DFT results

1. extra B atom at an interstitial site near the amorphous SiO$_{2}$/amorphous InGaZnO$_{4}$ interface, 0.6 Å from interface 2 in a-SiO$_{2}$, bonded to 3 O for q = +3 and to 3 O for q = +1: r²SCAN (remark: one site in one model; one charge is only metastable; includes a wider rearrangement of the stack; the defect moves or rebonds away from this site; not converged with the cell's size; an unsure charge correction; the same calculation in HSE06 missed its lab check) transition level above valence band of amorphous InGaZnO4 (+3/+2) 3.68 eV, transition level above valence band of amorphous InGaZnO4 (+3/+1) 2.31 eV
2. substitutional In on an Hf site near the amorphous HfO$_{2}$/amorphous InGaZnO$_{4}$ interface, 0.4 Å deep in the a-HfO$_{2}$ layer measured from interface 1, bonded to 6 O: HSE06 (remark: one site in one model; includes a wider rearrangement of the stack; involves a charge at which the stack's own anions bond to each other; not converged with the cell's size; this method missed its lab check) transition level above valence band of amorphous InGaZnO4 (+1/-1) 1.57 eV, transition level below conduction band of amorphous InGaZnO4 (+1/-1) 1.06 eV, transition level above valence band of amorphous HfO2 (+1/-1) 1.29 eV, transition level below conduction band of amorphous HfO2 (+1/-1) 4.26 eV
3. substitutional N on an O site near the amorphous Al$_{2}$O$_{3}$/amorphous InGaZnO$_{4}$ interface, 0.6 Å deep in the a-InGaZnO$_{4}$ layer measured from interface 2, bonded to 1 Al, 1 Ga and 1 In: HISS (remark: one site in one model; a metastable level in HSE06; the glass itself may hold the carrier; includes a wider rearrangement of the stack; not converged with the cell's size; an unsure charge correction; its depth differs with its charge; the same calculation in HSE06 missed its lab check) transition level above valence band of amorphous InGaZnO4 (+4/+3) 2.86 eV